Calculations on anhydrous potassium alum in #164 (compare: structure) with PBEsol against the same structure yield a ΔE (PBEsol) with respect to the trial's reported lower-lying structure of 34 meV atom⁻¹.
Calculations on Bi2Sr in #11 with r²SCAN+rVV10 yield a net magnetization of 0.00 μB per atom.
With hybrid DFT (HSE06), we obtain for LiBaBr3 in Ama2 a calculated VBM–CBM gap of 5.27 eV.
With r²SCANh, we obtain for Cd4MgO5 in #82 a calculated smallest direct gap of 1.40 eV, a density of 6.07 g/cm^3 and an E_hull (compound itself excluded from the hull) of 103 meV atom⁻¹.